First-principles data

r²SCAN gives Co substituting for Si at the Σ9 (221)[1-10] symmetric tilt grain boundary in fluorite CoSi2 (substituting on the most compressed Si site, one antisite atom per 1.27 nm²) (remark: not checked against measurements; a lower, rearranged form isn't counted; the antisite atom relaxes over 1 Å off that site) a segregation energy relative to a substitutional site in bulk CoSi2 (negative = favorable segregation) of -0.05 eV.

PBEsol gives Cl substituting for Co at the coincidence interface of Si-terminated CoSi2(111) with Ta-terminated WC-type TaN(0001) (interfacial solute density of one atom per 0.86 nm², 7:12 surface cells in coincidence at 10.9°, TaN side strained by -2.2% and -2.2%) (remark: not checked against measurements; an idealized interface, with no sites tried inside the TaN; the solute relaxes over 1 Å off that site) an E_seg,min (from a substitutional site in bulk CoSi2, negative if bound) of -0.59 eV.